Formula; Symmetry; System; Theory; Remark; E_f [eV]
rhombohedral KPt₂S₃; #166; neutral K vacancy, 24-atom cell, from the pure elements; WC; doubtful: it includes the strain energy of another functional's geometry; 3.33
tetragonal GaSb; #119; neutral Ga vacancy, under +3% of biaxial strain in the (001) plane, 32-atom cell, Ga-rich; PBE; doubtful: it includes the strain energy of another functional's geometry; 1.84
orthorhombic In₂AlP₂Sb; #44; neutral In on the Al site, 30-atom cell, from the pure elements; LDA; -; 0.47
Cd3MgSe4; R-3m; neutral Se vacancy (next to 6 Cd), 32-atom cell, from the pure elements; PBEsol; -; 1.95
trigonal GeSi₅C₆; #156; neutral Si vacancy (site 3 of 5), 48-atom cell, from the pure elements; r2SCAN; -; 7.30
trigonal In₂GaAs₂Sb; #156; neutral In vacancy (next to 3 As and 1 Sb), 24-atom cell, from the pure elements; PBEsol; -; 2.45
triclinic WMoS₂Se₂; #1; neutral Se vacancy (site 2 of 4), 24-atom cell, from the pure elements; rev-vdW-DF2; doubtful: it includes the strain energy of another functional's geometry; 2.82
rock-salt HfN; Fm-3m; neutral Hf vacancy, 32-atom cell, N-rich; PW91; doubtful: it includes the strain energy of another functional's geometry; -1.87
trigonal GaAlAsSb; #156; neutral Sb interstitial, under -2% of biaxial strain in the (0001) plane (on the ordered crystal's own axes), 36-atom cell, from the pure elements; PBEsol; doubtful: it includes the strain energy of another functional's geometry; 3.04
cubic LiPd₂Sn; #225; neutral Pd vacancy, 32-atom cell, from the pure elements; LDA; doubtful: it includes the strain energy of another functional's geometry; 1.11
rhombohedral ordered Hf₀.₂₅Ti₀.₇₅N; #166; neutral Ti vacancy (site 1 of 2), 32-atom cell, from the pure elements; PBEsol; -; 3.99
AlB2-type ZrB₂; -; neutral B vacancy, 24-atom cell, B-rich; SCAN; doubtful: it includes the strain energy of another functional's geometry; 3.92
trigonal ordered SnS₁.₅Te₀.₅; #156; neutral S vacancy (site 1 of 3), 24-atom cell, from the pure elements; rev-vdW-DF2; doubtful: it includes the strain energy of another functional's geometry; 1.72
Al2PSb; R3m; neutral Sb-on-Al antisite (next to 3 P and 1 Sb), 28-atom cell, from the pure elements; SevenNet-0+D3(BJ) (machine-learned potential); -; 1.32
trigonal ordered SnS₁.₅Se₀.₅; #156; neutral S vacancy (site 1 of 3), 24-atom cell, from the pure elements; PBE+D3(BJ); -; 1.82
hexagonal GeHfO₄; #186; neutral O vacancy (site 2 of 2), 36-atom cell, from the pure elements; PBEsol; -; 4.21
SnSb₂Te₄; -; neutral Sn vacancy in a sheet, 28-atom cell, from the pure elements; PET-MAD-S 1.6 (machine-learned potential); -; 0.51
tetragonal WReO₆; #123; neutral Re vacancy, 32-atom cell, from the pure elements; PW91; doubtful: it includes the strain energy of another functional's geometry; 12.44
CaMgNi4; F-43m; neutral B interstitial, 24-atom cell, from the pure elements; PBEsol; -; 0.93
calcite-type GaBO₃; -; neutral O vacancy, 40-atom cell, from the pure elements; MACE-MPA-0 (machine-learned potential); -; 6.24
orthorhombic ordered Zr₀.₅Ti₀.₅Si; #31; neutral Zr vacancy, 32-atom cell, from the pure elements; PET-MAD-S 1.6 (machine-learned potential); -; 3.76
triclinic BiSb₃S₃Te₃; #1; neutral Li interstitial, 30-atom cell, from the pure elements; PET-OMat-S+D3(BJ) (machine-learned potential); -; -1.24
hexagonal Ag₃Cu₂In; #187; neutral Cu on the Ag site (next to 12 Ag), 24-atom cell, from the pure elements; PET-OMAD-S (machine-learned potential); -; 0.42
monoclinic InGa₂Al₂Sb₅; #8; neutral Ga on the Al site (site 2 of 2), 30-atom cell, from the pure elements; PET-OMAD-S (machine-learned potential); -; 0.00
rhombohedral ordered Ge₀.₁₂₅Si₀.₈₇₅; #146; neutral Ge interstitial, 32-atom cell, Si-rich; PET-OMAD-S (machine-learned potential); -; 1.71
trigonal Sc₂GaAlN₄; #156; neutral N vacancy (next to 1 Al and 3 Sc), 32-atom cell, from the pure elements; PBEsol; -; 4.24
trigonal ordered Zr₀.₅Ti₀.₅S₂; #164; neutral Zr vacancy, under +1% of biaxial strain in the (0001) plane, 24-atom cell, from the pure elements; rev-vdW-DF2; doubtful: it includes the strain energy of another functional's geometry; 8.75
rhombohedral ordered GaP₀.₅Sb₀.₅; #160; neutral Sb interstitial, 28-atom cell, from the pure elements; PBE; -; 2.79
rhombohedral VCoNiSi₃; #160; neutral Si on the Co site (next to 7 Si and 1 V), 36-atom cell, from the pure elements; SevenNet-l3i5 (machine-learned potential); -; 2.55
triclinic In₄Ga₂P₃As₃; #1; neutral Ga on the As site (next to 3 Ga and 1 In), 24-atom cell, from the pure elements; PET-MAD-S 1.6+D3(BJ) (machine-learned potential); -; 1.98
CsNbWO6; Imma; neutral O vacancy (next to 2 Nb), 36-atom cell, from the pure elements; vdW-DF-cx; doubtful: it includes the strain energy of another functional's geometry; 5.87
rhombohedral Zr₆CN₃; #146; neutral N vacancy (site 2 of 3), 30-atom cell, from the pure elements; PBE; -; 3.64